Simulation summary

Crystal & System & Functional & Wiberg bond index (WBI) for the Si-C bond to the departing group & IAO-derived charge of the silicon center [e] & Intrinsic atomic orbital (IAO) charge of the departing carbon [e] & Wiberg index of the Si–O bond just formed \\
\hline
first intermediate in the aqueous cleavage of the Si-C bond of SiF3-CH2Cl (a cluster model of a low-k film, as made or after a plasma) by water & 3 further explicit waters, in pure water, associative path; at this point: adduct & ωB97M-V/SMD//B3LYP-D4 & 0.72 & 1.94 & -0.70 & 0.57 \\